DFT results

Within r2SCAN+rVV10, TlSb3(N3)12 (P1, No. 1) is found to have a formation energy from the elements of 0.60 eV/atom.

Within r2SCAN meta-GGA, Li2MgSiSe4 (I-4, No. 82) is found to have a formation energy from the elements of -1.14 eV/atom.

Within r2SCAN+rVV10, Li5Ga11Sb6SiSe9S3 (P1, No. 1) is found to have a formation energy from the elements of -0.70 eV/atom.

RbYTi2O6 (P4/mmm, No. 123) was studied in r2SCAN meta-GGA, where its formation energy from the elements equals -3.31 eV/atom.

Cu2TeBr (R3m, No. 160) was studied in rev-vdW-DF2, where its formation energy from the elements equals -0.12 eV/atom.

Within r2SCAN meta-GGA, La5YIr3 (Cm) is found to have a formation energy from the elements of -0.68 eV/atom.

Within r2SCAN meta-GGA, Zr6Pd16Zn7 (Fm-3m) is found to have a formation energy from the elements of -0.65 eV/atom.

Within r2SCAN+rVV10, CsPd2Te3 (R-3m, No. 166) is found to have a formation energy from the elements of -0.64 eV/atom.

Hf7B10N2 (P-3m1, No. 164) was studied in r2SCAN meta-GGA, where its formation energy from the elements equals -1.24 eV/atom.

Within r2SCAN+U, NaLaCo2O5 (P212121, No. 19) is found to have a formation energy from the elements of -1.99 eV/atom.

TiVN (I-4m2, No. 119) was studied in r2SCAN meta-GGA, where its formation energy from the elements equals -1.18 eV/atom.

Na8Lu4Bi4HTe16 (C2/m, No. 12) (no spin) was studied in r2SCAN+rVV10, where its formation energy from the elements equals -0.98 eV/atom.

Within r2SCAN meta-GGA, RbNaPbTiO4 (R3, No. 146) is found to have a formation energy from the elements of -2.26 eV/atom.

Within r2SCANh, TlGaO2 (P41212, No. 92) is found to have a formation energy from the elements of -1.55 eV/atom.

Within r2SCAN meta-GGA, Ti13Ir8Sn3O4 (R-3m, No. 166) is found to have a formation energy from the elements of -1.34 eV/atom.

K2MgSiS4 (P4/nbm, No. 125) was studied in r2SCAN+rVV10, where its formation energy from the elements equals -1.34 eV/atom.

Within HSE06+D3, Cs2KNa4SbTe2 (I4/mmm, No. 139) is found to have a formation energy from the elements of -0.96 eV/atom.

Cu21Mn3Si3O12(PO4)5 (P1) was studied in r2SCAN meta-GGA, where its formation energy from the elements equals -1.42 eV/atom.

GaAl2GeSiAs3 (R3m, No. 160) was studied in r2SCAN meta-GGA, where its formation energy from the elements equals -0.41 eV/atom.

Within r2SCAN meta-GGA, Na2Si25C24H15I (P1, No. 1) is found to have a formation energy from the elements of -0.26 eV/atom.

Within r2SCAN meta-GGA, Fe3Rh4Al (Im-3m, No. 229) is found to have a formation energy from the elements of -0.47 eV/atom.

MgIn2Se2S2 (Imma, No. 74) was studied in r2SCAN+rVV10, where its formation energy from the elements equals -0.98 eV/atom.

PbHf2O6 (P42/mnm) was studied in r2SCAN+rVV10, where its formation energy from the elements equals -2.87 eV/atom.

Within r2SCAN meta-GGA, NiAg6Au17 (Immm) is found to have a formation energy from the elements of -0.03 eV/atom.